Within r2SCAN, GaMn3N in Pm-3m is found to have an energy of the cheapest swap of two unlike atoms of 2.19 eV.

SnCu2BaS4 in P3121 was studied in r2SCAN (remark: another defect is cheaper), where its energy of the cheapest swap of two unlike atoms equals 1.83 eV.

Within LDA, Al6Tc in Cmcm (elements: metals) is found to have an energy of the cheapest swap of two unlike atoms of 1.80 eV.

Within r2SCAN, CaGeN in P4/nmm is found to have an energy of the cheapest swap of two unlike atoms of 3.84 eV.